TaP4S5Cl5 in P-1, #2 was studied in r2SCAN+rVV10, where its cell volume per atom equals 24.9 Å^3/atom.
Within r2SCAN, YHfIr in Pnma, #62 is found to have a cell volume per atom of 22.1 Å^3/atom.